First-principles data

With LAK with a full core hole on r²SCAN geometries, we obtain for an O atom (neighbours Ga at 1.94 Å (which has 5 O), In at 2.08 Å (4 O), In at 2.19 Å (6 O); 3.5 Å from the defect) at an O vacancy (charge 0; the missing O was bonded to 2 In and 2 Ga; nearest metals Ga at 1.7 Å, In at 1.8 Å, In at 2.4 Å, Ga at 2.5 Å and In at 3.3 Å) in amorphous InGaZnO4 of low density (5.53 g/cm³) (remark: such values missed their lab check; a learned potential made the glass) an O K-edge XANES onset shift (same atom, with defect minus without) of -0.25 eV and an O K-edge XAS centroid shift vs. the same atom in the defect-free structure of 0.23 eV.
With HSE06-D3//r²SCAN+rVV10, we obtain for MoO2Cl2 adsorbed on Si(111), with one F on each top Si atom (coverage 0.87 per nm², intact) (remark: not checked against measurements; an idealized termination) an adsorbate binding energy E_b (more negative = stronger binding) of -0.50 eV.
With HSE, we obtain for a Bi dopant on a Nb site (Bi_Nb) in zeta-Nb2O5 (remark: this charge state isn't settled) a nearest-neighbour Bi–O distance, charge state +2 of 1.98 angstrom and an off-centre displacement of the Bi atom at charge +2 of 0.23 angstrom.
Calculations on the gas-phase insertion Ti(CH3)2Cp2 + SiF2 → Ti(SiF2CH3)(CH3)Cp2 with r²SCAN-D4//ωB97X-D3(BJ) (remark: the same calculation in ωB97M-V missed its lab check on activation energies) yield a singlet TS enthalpy relative to isolated reactants (T = 298 K) of -9.6 kJ/mol.
Calculations on P substituting for Si at the coincidence interface of Pnma NiSi(010) with Ta-terminated WC-type TaN(0001) (areal solute density 1/1.42 nm⁻², commensurate 5:19 surface cells, θ = 7.4°, ε(TaN) = 3.5%, -3%) with GGA-PBEsol (remark: not checked against measurements; an idealized interface, with no sites tried inside the TaN) yield a min E_seg vs. substitutional solute in bulk NiSi (E_seg < 0: segregation favored) of -0.38 eV.
Calculations on an O atom (bonded to 3 Ga; 2.90 Å from the defect) at interstitial H (charge -1; as H on metal; nearest metals Ga at 1.6 Å, Ga at 1.8 Å, Ga at 2.8 Å, Ga at 2.8 Å and Ga at 3.0 Å) in amorphous Ga2O3 with r²SCAN (remark: such values missed their lab check; a learned potential made the glass; usually not the lowest form at this charge; includes a lasting rearrangement of the glass) yield a C_Q(¹⁷O) of 6.01 MHz and an EFG tensor asymmetry of 0.36.
Calculations on the reaction SiHCl3* → SiHCl2* + Cl* on Si-terminated TaSi2(10-12) precovered with 7.9 Cl per nm² (1.53 nm² cell) with RPBE//rev-vdW-DF2 (remark: the layer has a lower arrangement that the search missed; the surface itself rearranges; counts from the reactant's rearranged layer; the top may be too high, as its layer is in a higher form than the reactant's; may include a further rebuilding of the surface) yield a transition-state energy referenced to the vapor-phase reactant of 3.12 eV.
Calculations on an interstitial H2 molecule in amorphous In-Ga-Zn oxide (In:Ga:Zn = 5:1:3) (mean over sites beside voids) with HSE06 (relaxed in HSE06) + transition-state theory with r²SCAN prefactors (remark: a learned potential made the glass; not checked against measurements) yield a log10 of the per-second rate of H2 relocation over the lowest barrier, 0 charge state, 100 °C of -2.4, a log10 of the per-second rate of H2 relocation over the lowest barrier, 0 charge state, 250 °C of 1.8 and a log10 of the per-second rate of H2 relocation over the lowest barrier, 0 charge state, 400 °C of 4.2.
Calculations on a Mg dopant on a Ti site neighboring a N dopant on an O site (Mg_Ti–N_O) in anatase (TiO2) (charge 0, C1 symmetry, local vibrational mode: the only one, mainly a stretch of O-N) with r²SCAN (remark: its lab check passed, but had no case like this) yield a mode frequency (harmonic) of 1042 1/cm, a ν̃_harm (¹⁴N → ¹⁵N at the defect's N) of 1025 1/cm and a harmonic LVM frequency with one ¹⁶O located 1.37 Å from the defect N replaced by ¹⁸O of 1013 1/cm.
Calculations on antipolar o-Hf0.5Zr0.5O2 (Pbca) with 3.12% Mg cation substitution compensated by 1.56% vacancies on the O sublattice (in-plane lattice fixed to the polar phase's (001) plane at +3% biaxial strain, most stable orientation of this phase, one Zr16Hf15MgO63 special quasirandom structure) with r²SCAN+rVV10 (remark: not checked against measurements) yield an energy relative to the polar o-phase (Pca2_1) film of -28.6 meV per formula unit.
With HSE06 on r²SCAN geometries, we obtain for an O atom (bonded to 3 Ga; 2.85 Å from the defect) at an O vacancy (charge 0; the missing O was bonded to 3 Ga; nearest metals Ga at 1.5 Å, Ga at 1.7 Å, Ga at 2.9 Å, Ga at 3.0 Å and Zn at 3.5 Å) in amorphous GaZnO_x (Ga/Zn = 5/1) (remark: such values missed their lab check; a learned potential made the glass) a C_Q(¹⁷O) of 5.11 MHz.
With GGA-PBEsol, we obtain for antipolar o-ZrO2 (Pbca) with 12.5% Al cation substitution compensated by 3.12% vacancies on the O sublattice (in-plane lattice fixed to the polar phase's (111) plane at -2% biaxial strain, most stable orientation of this phase, one Zr28Al4O62 special quasirandom structure) (remark: not checked against measurements) a theoretical band gap (counting any defect levels) of 3.7 eV.
Calculations on a Zn atom (bonded to 4 O; 3.42 Å from the defect) at interstitial H (charge -1; as H on metal; nearest metals Zn at 1.6 Å, Zn at 1.8 Å, Ga at 2.9 Å, Zn at 3.2 Å and Zn at 3.3 Å) in amorphous GaZnO_x (Ga/Zn = 1/1) with r²SCAN (remark: such values missed their lab check; a learned potential made the glass; usually not the lowest form at this charge; the sign means little, as η is near 1) yield a ⁶⁷Zn quadrupole coupling C_Q (eQV_zz/h) of 32.1 MHz and an EFG tensor asymmetry of 0.90.
With rev-vdW-DF2, we obtain for N_ad on the Si-terminated tetragonal WSi2(112) slab already carrying Si adatoms at an areal density of 14.5 nm⁻² (supercell area of 1.24 nm²) (remark: the search may have missed a lower arrangement of the layer) a nearest surface Si distance from adsorbate N of 1.75 angstrom.
Calculations on a Zn atom (bonded to 4 O; 2.98 Å from the defect) at an O vacancy (charge +2; the missing O was bonded to 3 Ga; nearest metals Ga at 2.3 Å, Ga at 2.3 Å, Ga at 2.9 Å, Zn at 3.0 Å and Ga at 3.0 Å) in amorphous In-Ga-Zn-O (In:Ga:Zn = 1:4:1) with r²SCAN (remark: such values missed their lab check; a learned potential made the glass; includes a lasting rearrangement of the glass; the sign means little, as η is near 1) yield a ⁶⁷Zn quadrupole coupling C_Q (eQV_zz/h) of 10.2 MHz and an EFG tensor asymmetry of 0.97.
With DD-PBE0 on HSE06 geometries, we obtain for an O dopant on a N site neighboring a Ti dopant on an Al site (O_N–Ti_Al) in wurtzite AlN [P6_3mc, No. 186] (charge -1, spin 3/2, about C1 symmetry, nucleus: Ti with 3 N at 2.06 to 2.21 Å and 1 O at 2.16 Å, part of the defect and with the most spin) a Voronoi atomic spin population ρ of 1.902 electrons.
Calculations on a Mg dopant on a Hf site neighboring a Ta dopant on a Hf site (Mg_Hf–Ta_Hf) in ZrHfO4 [Pc, No. 7] (polar orthorhombic phase, Hf and Zr in alternate (001) planes, charge -2, spin 1/2, about C1 symmetry, nucleus: Mg with 6 O at 2.07 to 2.30 Å, part of the defect, 3.59 Å from the atom with the most spin) with DD-PBE0 on HSE06 geometries yield a Voronoi atomic spin population ρ of 0.000 electrons.
With harmonic transition-state theory on r²SCAN+rVV10//rev-vdW-DF2, we obtain for HCOOH(ads) → CHOH(ads) + O(ads) on Ru(0001) at a CH2CHCH2 precoverage of 2.9 nm⁻² (supercell area of 1.02 nm²) (remark: the same calculation in rev-vdW-DF2 missed its lab check on clean surfaces' barriers; an adsorbed state may be short-lived) a log10 of the site-normalized backward rate constant in s⁻¹ at unit coverages, 300 °C of 3.0.
With r²SCAN-D4/SMD//B3LYP-D4, we obtain for the cleavage of the Ge–O bond by HF in water for the Ge(SiH3)3-OH cluster model of SiGe (3 extra explicit H2O, [etchant] = 1 M, direct route, no adduct) (remark: this method missed its lab check; the change with temperature is unreliable) a per-bond log10 TST rate (rate in s⁻¹) for 1 M etchant at T = 80 °C of 2.3.
With DD-RSH-CAM, we obtain for Ar in an interstitial position (Ar_i) in CdMg3Te4 [P-43m, No. 215] (alloy with an ordered atomic arrangement) (remark: a lower state may be missing; this method missed its lab check) a stable dopant charge state q (the only one) of 0.00 e.
With r²SCAN on r²SCAN+rVV10 geometries, we obtain for a W atom (in F3W; bonded to 3 F, and to 3 N of the surface) of the adsorbed product of the step WF5* → WF4* + F* (earlier: WF6 dissociates at its bond to F) on bare β-Si3N4(0001) (coverage 0.67 per nm²) (remark: the surface is metastable, as it has a lower form; the product may have lower forms) a Bader atomic charge q(W) in the electronic ground state of 2.82 e.
Calculations on one impact of a neutral 25 eV Kr atom on monolayer of WSe2 (incident along the normal, on a line that passes 0.51 Å from Se at the top and 1.48 Å from W 1.7 Å below the top, slab at 0 K, depths below the host's highest atom, negative above it) with r²SCAN molecular dynamics (remark: one trajectory, not a mean) yield a distance of the incident particle from the nearest target atom 73.6 fs into the simulation of 2.51 angstrom, a distance of the incident particle from the nearest target atom 107 fs into the simulation of 2.89 angstrom, a distance of the incident particle from the nearest target atom 135.2 fs into the simulation of 3.26 angstrom, a distance of the incident particle from the nearest target atom 161.4 fs into the simulation of 3.69 angstrom and a distance of the incident particle from the nearest target atom 187.3 fs into the simulation of 4.31 angstrom.
With r²SCAN+rVV10 on rev-vdW-DF2 geometries, we obtain for an ordered monolayer of the alkene C8H8 (C-H* + R-CH=CH2 → C-CH2CH2R*, R = phenyl) on diamond(111), with one H on each top C atom (4.56 molecules per nm², 2 per cell) (remark: not checked against measurements) an average reaction energy per adsorbate (uncoated surface and gas as reference, negative = favourable) of -0.75 eV.
Calculations on the reaction O-VOCl2* + H → O-VOCl* + HCl (ligand's removal by a hydrogen atom; following O-H* + VOCl3 → O-VOCl2* + HCl; the grafted V is bonded to one O of the surface) on α-cristobalite SiO2(101) with 4.9 Q3 silanols (single Si-OH) per nm² (1.63 nm² supercell) with ωB97M-V//r²SCAN+rVV10 with a CCSD(T) cluster correction (remark: not checked against measurements) yield an E_a from the adsorbed state of 0.12 eV, an activation energy of the reverse reaction starting from the adsorbed products of 2.42 eV and an energetic span of the reaction path, desorption included (largest rise from any state to a later one) of 0.37 eV.